Compound  Case  Method  Remark  Result
amorphous InGaZnO4 of low density (5.53 g/cm³)  O atom (bonded to 2 In, 1 Ga and 1 Zn; 3.92 Å from the defect) at an O vacancy (charge 0; the missing O was bonded to 2 In and 1 Ga; nearest metals Ga at 1.8 Å, In at 1.8 Å, In at 2.7 Å, Ga at 2.9 Å and Zn at 3.3 Å)  r2SCAN meta-GGA  not checked against measurements; a learned potential made the glass; with the core hole its sign may differ  O 1s XPS binding energy shift (initial-state approximation) referenced to the mean of all O sites in the defect-free film 0.35 eV; ΔEB(O 1s, initial state) with respect to the same site in the defect-free cell -0.07 eV
hydroxylated α-cristobalite SiO₂(101) with 4.9 single silanols per nm²  reaction O-MoCl4* + NH3 → O-MoCl3(NH2)* + HCl (co-reactant's ligand exchange; following O-H* + MoCl5 → O-MoCl4* + HCl; the grafted Mo is bonded to one O of the surface), slab model with a 1.63 nm² lateral cell  RPBE//r2SCAN+rVV10  r2SCAN+rVV10 missed its lab check on barriers  barrier height referenced to the adsorbed state 1.06 eV; ETS − E(separated reactants) 0.32 eV; reverse reaction barrier relative to the adsorbed product state 0.04 eV; overall energy barrier including desorption (largest rise from any state to a later one) 1.14 eV